Simulation summary

Formula & Case & Theory & Remark & Weakest principal phosphorus-31 hyperfine coupling [MHz] & Intermediate-magnitude principal value of the ³¹P hyperfine tensor [MHz] & Largest-magnitude eigenvalue of A(³¹P) [MHz] \\
\hline
zinc-blende GaP & Ga-on-P antisite, charge 0, spin 1, about C3v symmetry, nucleus: P with 4 Ga at 2.33 to 2.36 Å, 4.0 Å from the atom with the most spin, mean of 3 alike & HSE06 & the ground state is unsure; the isotropic part lacks core polarization & 1.09 & 2.58 & 15.2 \\